Simulation summary

crystal  space group  case  method  remark  result
solid-to-gas transition of CdBr₂  -  layered structure, space group R-3m, 1 formula unit per primitive cell  rev-vdW-DF2  this method missed its lab check on differences between like compounds; the volume may be wrong, to judge by measurements; this functional's sublimation energies depend on the pseudopotentials  static sublimation energy without vibrational contributions 153.1 kJ mol⁻¹; sublimation enthalpy ΔH_sub at 298 K 149.5 kJ mol⁻¹
fluorine-modified silicon (100) (starting surface: clean, p(2×2) asymmetric dimers, amount added: 16.9 atoms/nm²)  -  recoil ejection of F from the surface, kick along the outward normal to the F atom, which has 1 F-Si bond to the surface and is outermost, 1.18 nm² cell at 0 K  r2SCAN molecular dynamics  this method missed its lab check on differences between elements' cohesive energies; may be off, as the trajectory didn't conserve energy well  Eth for ejection of F as F₃Si 4.32 eV
α-quartz SiO2  P3221  S on O's site next to a vacancy of Si, charge -1, spin 1/2, about C1 symmetry, nucleus: O with 1 Si at 1.58 Å, 2.22 Å from the atom with the most spin  r2SCAN on HSE06 geometries  this charge is never the stable one  quadrupolar coupling constant χ of oxygen-17 -5.03 MHz; ∫(ρ↑ − ρ↓) dV over the atom's Voronoi cell 0.281 electrons
ordered Mg₀.₁₂₅Zn₀.₈₇₅Se  No. 216  Bi dopant on a Mg site (BiMg), an ordered alloy  HSE06 hybrid DFT  -  ZPL energy for hole capture by the 0 charge state 2.18 eV; lattice reorganization energy λ (h⁺ capture, initial q = 0) 0.64 eV; avg. phonon energy (h⁺ capture at q = 0) 14 meV; lower bound to the Huang-Rhys S factor for hole capture at a centre in charge state 0 46.0; classical activation barrier to radiationless hole capture at a centre of charge 0 0.93 eV; PL peak position for radiative hole capture by the 0 charge state 1.54 eV
O vacancy near the interface of HfO₂/SiO₂ on Si(001)  -  2.8 Å into the amorphous HfO2 from interface 3, the second interface of SiO2 with HfO2, at a site bonded to 4 Hf  HSE06 hybrid DFT  one site in one model  net spin moment of the cell at charge +1 1 Bohr magnetons; R_min(Hf-Hf) across the vacancy (charge +1) 3.34 Å; largest atomic Hirshfeld spin population, on Hf, charge state +1 0.27 Bohr magnetons
adsorbate-free β-Si₃N₄(0001)  -  F atom (in F3Si; bonded to Si; one of 2 alike) of reacted SiF4 (split into F3Si (on N and Si) and F (on Si)), coverage 0.67 per nm²  r2SCAN ΔSCF on r2SCAN+rVV10 geometries  not checked against measurements; the surface is metastable, as it has a lower form; other products may be lower  F 1s binding energy shift relative to F bonded to Si in gas-phase SiF₄ -1.38 eV; F 1s CLS in the initial-state approximation, relative to F bonded to Si in isolated SiF₄ molecules 0.33 eV; core-hole screening part of the F 1s CLS relative to F bonded to Si in an isolated SiF₄ molecule -1.71 eV
vacuum-separated HfO₂ (010) slab containing 6 cation planes and constructed from the non-centrosymmetric orthorhombic structure (space group Pca2_1)  -  polar axis c, with 2 NH3 taken up on each face per 26 Å² cell  HSE06 on r2SCAN+rVV10 geometries  not checked against measurements; the lowest empty level may be a vacuum state; sensitive to the arrangement of H; the k-mesh can miss a band edge  electron affinity χ (two-surface average) 0.57 eV
a free-standing (111) film of 6 cation layers cut from polar orthorhombic (Pca21) Hf0.5Zr0.5O2  -  polar axis c, Hf and Zr in alternate planes, with 1 × (OH⁻ added on the positive face and H⁺ added on the negative face), doped with 2 Gd for Hf and 1 O vacancy per 45 Å² cell, dopants in the outermost cation layer at the polarization's positive face  PBEsol on r2SCAN+rVV10 geometries  not checked against measurements; includes a lasting rearrangement of the host; sensitive to the arrangement of H  E_vac offset change vs. undoped film (P+ face minus P− face) -0.88 eV
bare (0001)-oriented cobalt surface  -  ordered monolayer of the phosphonic acid C7H9O3P (R-PO(OH)2 → RPO3H* + ½ H2, R = benzyl), 3.17 molecules per nm², 1 per cell  r2SCAN+rVV10 on rev-vdW-DF2 geometries  not checked against measurements  energy change per molecule on reaction of the gas with the uncoated surface (negative if energy is released) -2.25 eV; bare-substrate work function 5.14 eV
hydroxylated anatase TiO2(001), with 4.7 terminal OH per nm²  -  reaction O-H* + AlCl3 → O-AlCl2* + HCl (first ligand exchange), 1.28 nm² cell  RPBE//r2SCAN+rVV10  not checked against measurements  precursor-state adsorption energy before reaction (negative = bound) -1.29 eV; reaction energy with both reactants and products at infinite separation -0.90 eV; ΔE_rxn from the separated reactants to the adsorbed products, prior to desorption -0.84 eV; desorption energy E_des (gaseous product) -0.06 eV
In₂O₃ in the amorphous state  -  In atom (bonded to 6 O; 3.95 Å from the defect) at an O vacancy (charge +2; the missing O was bonded to 3 In; nearest metals In at 2.1 Å, In at 2.2 Å, In at 2.5 Å, In at 3.4 Å and In at 3.8 Å)  r2SCAN meta-GGA  such values missed their lab check, which had only other elements; a learned potential made the glass  ¹¹⁵In quadrupolar coupling constant C_Q 162 MHz; asymmetry parameter of the nuclear quadrupole interaction 0.88
a-In–Ga–Zn–O with cation ratio In:Ga:Zn = 5:1:3  -  O atom (neighbours Zn at 2.01 Å (which has 4 O), In at 2.09 Å (5 O), Zn at 2.15 Å (5 O), In at 2.15 Å (5 O); 2.88 Å from the defect) at interstitial H (charge -1; as H on metal; nearest metals In at 1.8 Å, In at 1.9 Å, Zn at 2.8 Å, Ga at 2.9 Å and Zn at 3.2 Å)  r2SCAN meta-GGA  not checked against measurements; a learned potential made the glass; usually not the lowest form at this charge; without the cell's charged background, about 0.2 eV higher per unit of positive charge; with the core hole its sign may differ  O 1s BE shift (initial state only) vs. mean O BE of the defect-free film -0.27 eV; O 1s binding energy shift in the initial-state approximation, relative to the same atom without the defect 0.27 eV
a single Mn adatom at an A step (with a square microfacet) of Cu(111)  -  -  transition-state theory on RPBE with r2SCAN+rVV10's prefactor  the same calculation in r2SCAN+rVV10 missed its lab check on barriers; only a scale, as the barrier is under 3 kT  on-terrace surface-diffusion hopping rate per path at 25 °C 4.9e+11 s⁻¹; on-terrace surface-diffusion hopping rate per path at 100 °C 6.2e+11 s⁻¹; on-terrace surface-diffusion hopping rate per path at 250 °C 8.1e+11 s⁻¹; on-terrace surface-diffusion hopping rate per path at 400 °C 9.4e+11 s⁻¹
gaseous RhCp(C2H4)2  -  name: (cyclopentadienyl)bis(ethylene)rhodium  G0W0@ωB97X-D3(BJ)//ωB97X-D3(BJ)  not checked against measurements  electron binding energy of occupied level 7, numbered downward from the highest with degenerate levels taken together 10.5 eV; electron binding energy of occupied level 8, numbered downward from the highest with degenerate levels taken together 10.7 eV; electron binding energy of occupied level 9, numbered downward from the highest with degenerate levels taken together 12.0 eV; electron binding energy of occupied level 10, numbered downward from the highest with degenerate levels taken together 12.8 eV; electron binding energy of occupied level 11, numbered downward from the highest with degenerate levels taken together 13.2 eV; electron binding energy of occupied level 12, numbered downward from the highest with degenerate levels taken together 13.5 eV
wurtzite GaN  P63mc  In on Ga's site next to Li on Ga's site, charge -2, Cs symmetry, local vibrational mode: the 9th highest of 9, in a phonon gap  r2SCAN meta-GGA  its lab check passed, but had no case like this  mode frequency (harmonic) 416 cm⁻¹; harmonic vibrational wavenumber after ⁷Li → ⁶Li substitution of the defect Li atom 424 cm⁻¹; harmonic LVM frequency for ¹⁵N instead of ¹⁴N at one nitrogen located 2.02 Å from the defect lithium 412 cm⁻¹
gas-phase reaction InHCl₂ + H₂ → InH₂Cl + HCl  -  -  ωB97X-D3(BJ)  -  In–H internuclear separation for the new bond in the first-listed product 1.70 Å; Mayer bond order of the new In-H bond in the first product 0.95; Hirshfeld atomic charge of indium in product 1 0.55 e; r(H–Cl) for the bond formed in the second product 1.28 Å; Mayer bond order (MBO) of the newly formed H–Cl bond in the second product 0.99
rhombohedral perovskite lanthanum aluminate  -  interstitial Au atom (Auᵢ)  r2SCAN meta-GGA  the spin is unsure; a lower state may be missing; the guest may have taken a host atom's site  unpaired electron count at charge -1 0.0
aqueous cleavage of the Si-O bond of SiF3-OAl(OH)3⁻ (a cluster model of a silicate of Al) by water (helped by H3PO4)  -  3 further explicit waters, etchant at 1 mol/L, associative path  ωB97M-V/C-PCM//B3LYP-D4  this method missed its lab check; in ωB97M-V/SMD it lies below a neighboring minimum, so is no barrier from that side; includes the metal's uptake of water; the metal may hold too few waters; forms with a further bridge, which can be much lower, were left out  Gibbs free energy of the fourth transition state (H transfer) relative to the separated reactants at 25 °C -5.6 kJ mol⁻¹
C  Fd-3m  interstitial O at the Lomer edge dislocation, Burgers vector 1/2⟨110⟩, line along ⟨110⟩, glide plane (001), core structure: 5/7 ring, one defect per 10.1 Å of line  HSE06 on r2SCAN geometries  not checked against measurements; the crystal between the cell's cores is strongly sheared  ground-state charge of the core-segregated defect with EF at the middle of the band gap 0.00 e; lowest-formation-energy charge state in the bulk crystal, EF at midgap 0.00 e
interstitial H near the interface of amorphous Al2O3 on ZnO(11-20)  -  1.9 Å into the amorphous Al2O3 from interface 1, bonded to 1 O at charge +1, bonded to 1 Al at charge -1  HSE06 hybrid DFT  one site in one model; one charge is only metastable; this method missed its lab check; includes rebonding  mass-weighted structural difference between the equilibrium geometries in charge states +1 and 0 5.3 amu^½ Å
4H-SiC  P63mc  vanadium (V, which isn't a vacancy) on Si's site next to interstitial H, 4H polytype, charge -2, spin 1, on the quasi-cubic site of Si, about Cs symmetry, nucleus: Si with 4 C at 1.82 to 1.91 Å, 3.08 Å from the atom with the most spin, mean of 2 alike  PBEsol on HSE06 geometries  the isotropic part lacks core polarization  ²⁹Si Fermi contact term -18.9 MHz; ²⁹Si anisotropic HFCC A_aniso (A∥ = A_iso + 2A_aniso) -0.58 MHz
Pd segregated at the Σ5 (210)[001] symmetric tilt grain boundary in fcc Rh  -  one solute atom per 0.81 nm²  GGA-PBEsol  only its sign in r2SCAN was checked against measurements  Rice-Wang change in work of separation per solute atom, solute at its most stable site on either fracture surface (negative if embrittling) -0.42 eV
reaction AlH3(N(CH3)3)* → AlH3* + N(CH3)3* on Al-terminated RuAl(100) precovered with 1.9 PF3 per nm²  -  1.07 nm² cell  rev-vdW-DF2  this method missed its lab check on clean surfaces' barriers; only an estimate, as no saddle converged; a reactant or product has no intact minimum  transition-state energy referenced to the vapor-phase reactant -1.23 eV; change in transition-state energy from the clean surface, with both energies relative to the gas 0.12 eV
gas-phase silylation SiH(N(CH3)2)3 + Si2H6 → CH3N(CH3)SiH(SiH3)N(CH3)CH3 + SiH3N(CH3)2  -  -  ωB97X-D3(BJ)  -  entropy of the singlet transition state relative to the separated reactants at 298 K and 1 bar -210.7 J/(mol K); vibrational zero-point component of Δ‡H on the singlet PES referenced to the separated reactants 16.6 kJ mol⁻¹
single Zn atom adsorbed on clean InAs(110)  -  -  transition-state theory on PBEsol with r2SCAN+rVV10's prefactor  the same calculation in r2SCAN+rVV10 missed its lab check on barriers  adatom hop rate per path along the easy diffusion direction at 25 °C 460000 s⁻¹; adatom hop rate per path along the easy diffusion direction at 100 °C 1.1e+07 s⁻¹; adatom hop rate per path along the easy diffusion direction at 250 °C 4.2e+08 s⁻¹; adatom hop rate per path along the easy diffusion direction at 400 °C 3.1e+09 s⁻¹
hexagonal lanthanum oxide  No. 164  F-Zr pair (FO–ZrLa), in its lowest form at each charge  r2SCAN meta-GGA  not checked against measurements  trace of the relaxation volume tensor for q = +2, EF at the VBM -2.6 Å³; relaxation volume in charge state +2 with the Fermi level at the conduction band minimum -2.0 Å³; dE_f/dε_∥ ((001) biaxial strain, tension positive, charge state +2, EF = E_VBM) 132 meV/%; dE_f/dε for uniaxial stress ∥ [100] (ε > 0 in tension, q = +2, EF = E_VBM, min. over orientations) -8 meV/%; strain coefficient of the formation energy (tension positive) for uniaxial loading along [100] with free lateral relaxation, most positive over orientations, charge +2, Fermi level at EV 44 meV/%
Ge(100)-(2×1), with one Br on each dimer atom  -  etch step (*Ge)2(*GeBr)GeBr + Br(g) → Ge-Br-Ge, with the radical bridging the two atoms whose bond has parted (Br• breaking the Ge-Ge dimer bond), 1.28 nm² cell  HSE06-D3(BJ)//r2SCAN+rVV10 with a ωB97M-V cluster correction  r2SCAN+rVV10 missed its lab check on barriers; a barrierless path may exist; semilocal DFT tends to lower or remove radicals' barriers; the saddle may be that of another motion  energy barrier from the start of the reaction path 0.16 eV; transition-state energy relative to the final state, ETS − EFS 0.75 eV; overall energy barrier (largest energy rise from any state to any later state) 0.16 eV
bare SnO₂(110) in the rutile structure  -  ordered monolayer of the carboxylic acid C9H18O2 (R-COOH → RCOO* + H*, R = octyl, H* on a surface anion), 2.33 molecules per nm², 1 per cell  rev-vdW-DF2  this kind of calculation missed its lab check; sensitive to the slab's thickness; such changes were mostly too negative  ΔΦ (vacuum level shift, no band bending) -1.94 eV
first intermediate in the aqueous cleavage of the Ti-O bond of TiF3-OSi(OH)3 (a cluster model of a silicate of Ti) by HF  -  3 further explicit waters, etchant at 1 mol/L, a path on which the metal first binds the new group; at this point: with the bond whole and a new group other than water on the metal  ωB97M-V/SMD//B3LYP-D4  -  Wiberg bond order between the central Ti and the leaving O 0.94; intrinsic atomic orbital partial charge on the central titanium atom 1.62 e; IAO-derived partial atomic charge on the O being displaced -0.86 e
RuCl₂(CO)₃* → RuCl(CO)₃* + Cl* on Ru/Si-terminated RuSi(110) (CsCl-type) with 4.1 I per nm² already adsorbed  -  0.97 nm² cell  harmonic transition-state theory on r2SCAN+rVV10//rev-vdW-DF2  the same calculation in rev-vdW-DF2 missed its lab check on clean surfaces' barriers; any barrier to entering the layer is left out; may be too fast, as any rise to the separated fragments isn't counted  decadic logarithm of the reactive sticking coefficient at 300 °C in the absence of blocking by the layer 0.0
V_Ge near the HfO₂/Ge(001) interface  -  7.5 Å into the Ge from interface 1, the upper (001) face of Ge against HfO2, at a site bonded to 4 Ge, Fermi level at the VBM of Ge, against Ge  r2SCAN meta-GGA  one site in one model; not converged with the cell's size; an unsure charge correction; not checked against measurements  defect formation energy in charge state -4 4.20 eV
wurtzite AlN  P63mc  Ge on Al's site next to Zr on Al's site, charge +1, spin 1/2, about Cs symmetry, nucleus: N with 1 Ge at 1.89 Å and 3 Al at 1.91 to 1.93 Å, 5.02 Å from the atom with the most spin  r2SCAN on HSE06 geometries  this charge is never the stable one; in a test radical the isotropic part was over 25% off the all-electron value  ¹⁴N isotropic hyperfine coupling constant 7.51 MHz; nitrogen-14 anisotropic hyperfine parameter (A∥ − a)/2 0.49 MHz